r2SCAN predicts that TaCrC [P4/mmm] has an E_form of -0.41 eV atom⁻¹.
r2SCAN gives TiSi2N4 [C2/m] an E_form of -1.32 eV atom⁻¹.
r²SCAN+rVV10 predicts that Zn3AlAs3 [P42/nmc] has an E_form of -0.29 eV atom⁻¹.
r2SCAN predicts that Pt4Si [#123] has an E_form of -0.47 eV atom⁻¹.
r2SCAN gives Ni3Ta5Ba [#129] an E_form of 0.00 eV atom⁻¹.
r2SCAN predicts that IrCuO2 [#187] has an E_form of -0.51 eV atom⁻¹.
r²SCAN+rVV10 predicts that MoS3 [P-3m1] has an E_form of -0.48 eV atom⁻¹. Experimentally, MoS3 (phase not stated) has a formation enthalpy of -61.2 kcal/mol (298 K).
r2SCAN predicts that Co4Pd12S7 [I-43m] has an E_form of -0.12 eV atom⁻¹.
r²SCAN+rVV10 predicts that InSe [#176] has an E_form of -0.59 eV atom⁻¹. As measured, InSe (rhombohedral, R3m) has a formation enthalpy of -118 kJ/mol (298 K).
r²SCAN+rVV10 predicts that PbTiSe3 [Pnma] has an E_form of -1.01 eV atom⁻¹.
r²SCAN+rVV10 predicts that Sb5B22N22H2Br7F2 [#1] has an E_form of -1.24 eV atom⁻¹.
r2SCAN gives W3SiN5 [#12] an E_form of -0.69 eV atom⁻¹.
r2SCAN gives Rh3Fe2Si [#129] an E_form of -0.46 eV atom⁻¹.
r2SCAN predicts that TaAuO4 [#2] has an E_form of -1.76 eV atom⁻¹.
r2SCAN gives YMg3N3 [R-3] an E_form of -1.05 eV atom⁻¹.
r2SCAN predicts that Ru2CrMg [#225] has an E_form of 0.12 eV atom⁻¹.